First-principles data

| Compound | Space group | Theory | ΔE_f [eV per atom] |
|---|---|---|---|
| AgAs2Ga3Se2 | P-4m2 | r²SCAN+rVV10 | -0.46 |
| O15Ra5Ta4 | P-3m1 | HSE06 hybrid DFT | -3.02 |
| Laves phase Bi2Cs | - | r²SCAN+rVV10 | -0.40 |
| BaBi2O6 | P-31m | r2SCAN meta-GGA | -1.49 |